Calculated properties

[DFT-r2SCAN] BaCuPO₄F (P2₁2₁2₁, #19), T/K = 600: cutoff frequency for 50% of the phonon heat transport in 100 nm grains = 47 1/cm, cutoff frequency for 90% of the phonon heat transport in 100 nm grains = 186 1/cm
[DFT-r2SCAN] Ca5Ge2P6 (Pbam), at 600 K: cutoff frequency for 50% of the phonon heat transport in 100 nm grains = 74 1/cm, cutoff frequency for 90% of the phonon heat transport in 100 nm grains = 169 1/cm
[r2SCAN+rVV10] VS₃ (vanadium sulfide) (P2₁/m, #11), T/K = 300: cutoff frequency for 50% of the phonon heat transport in 100 nm grains = 95 1/cm, cutoff frequency for 90% of the phonon heat transport in 100 nm grains = 178 1/cm
[DFT-r2SCAN] MgZrPt₂Sb₂ (magnesium zirconium platinum antimonide) (I4̄2d, #122), T/K = 600: cutoff frequency for 50% of the phonon heat transport in 100 nm grains = 55 1/cm, cutoff frequency for 90% of the phonon heat transport in 100 nm grains = 100 1/cm
[DFT-r2SCAN] Cd₂B₂O₅ (P1̄, #2), T/K = 300: cutoff frequency for 50% of the phonon heat transport in 100 nm grains = 57 1/cm, cutoff frequency for 90% of the phonon heat transport in 100 nm grains = 218 1/cm
[r2SCAN+rVV10] Sr₂ZnBiAs (strontium zinc bismuth arsenide) (Cmc2₁, #36), T/K = 600: cutoff frequency for 50% of the phonon heat transport in 100 nm grains = 38 1/cm, cutoff frequency for 90% of the phonon heat transport in 100 nm grains = 107 1/cm
[DFT-r2SCAN] Lu₄Zr₃O₁₂ (lutetium zirconium oxide) (P1, #1), T/K = 300: cutoff frequency for 50% of the phonon heat transport in 100 nm grains = 57 1/cm, cutoff frequency for 90% of the phonon heat transport in 100 nm grains = 205 1/cm
[DFT-r2SCAN] Mn₄RhS₈ (manganese rhodium sulfide) (C2/m, #12), T/K = 600: cutoff frequency for 50% of the phonon heat transport in 100 nm grains = 68 1/cm, cutoff frequency for 90% of the phonon heat transport in 100 nm grains = 135 1/cm
[r2SCAN+rVV10] CsGdS₂ (cesium gadolinium sulfide) (R3̄m, #166), T/K = 600: cutoff frequency for 50% of the phonon heat transport in 100 nm grains = 55 1/cm, cutoff frequency for 90% of the phonon heat transport in 100 nm grains = 112 1/cm
[DFT-r2SCAN] ScAlO₃ (scandium aluminum oxide) (R3̄, #148), T/K = 300: cutoff frequency for 50% of the phonon heat transport in 100 nm grains = 146 1/cm, cutoff frequency for 90% of the phonon heat transport in 100 nm grains = 374 1/cm
[r2SCAN+rVV10] CuCdAlTe₃ (copper cadmium aluminum telluride) (Cm, #8), T/K = 300: cutoff frequency for 50% of the phonon heat transport in 100 nm grains = 41 1/cm, cutoff frequency for 90% of the phonon heat transport in 100 nm grains = 106 1/cm
[r2SCAN+rVV10] HgCd₂S₃ (mercury cadmium sulfide) (Cmc2₁, #36), T/K = 300: cutoff frequency for 50% of the phonon heat transport in 100 nm grains = 48 1/cm, cutoff frequency for 90% of the phonon heat transport in 100 nm grains = 107 1/cm